Computed values

* CuAu(101) on TiN(110) (rock salt structure): r2SCAN+rVV10 work of separation 2.32 J/m^2, work of adhesion (lesser of the work of separation and twice the metal surface energy) 2.32 J/m^2, wetting angle 49 degrees, interface spacing 2.23 Å
* Mg(OH)<sub>2</sub>(0001) deposited on Al(111): r2SCAN+rVV10 (remark: an idealized interface; this method failed its lab check) clamped-ion interfacial 1/C 5.0 m²/F, ΔEOT (frozen ions) 1.7 Å
* tetragonal Cu2ZnGeS4(001) with a cubic TbHg(100) overlayer: r2SCAN+rVV10 (remark: this method failed a lab check: work of separation) work of separation 2.83 J/m^2
* Ca/In<sub>2</sub>AsP(110) Schottky junction: r2SCAN γ<sub>int</sub> -3.47 J/m^2
* ScAuSn(110) deposited on RbNdSe<sub>2</sub>(10-14): r2SCAN+rVV10 work of separation 0.89 J/m^2, shortest film–substrate distance 2.64 Å, interface dipole (ID) 1.44 eV
* CoAl<sub>2</sub>O<sub>4</sub>(111) with a Ti<sub>2</sub>AlN(0001) overlayer: r2SCAN+rVV10 with HSE06 band edges (remark: this method failed a lab check: a barrier's change between two metals on one substrate) Schottky barrier height for electrons 2.32 eV, Schottky barrier height for holes 2.77 eV
* AlTi<sub>4</sub>N<sub>3</sub>(0001) deposited on NaRhO<sub>2</sub>(0001): r2SCAN+rVV10 shortest film–substrate distance 3.39 Å, interface dipole (ID) 3.00 eV
* P4/mmm NbIr(100) on P-4m2 Ga2AsP(100) [zincblende (110)]: r2SCAN+rVV10 shortest film–substrate distance 2.22 Å, interface dipole (ID) -0.10 eV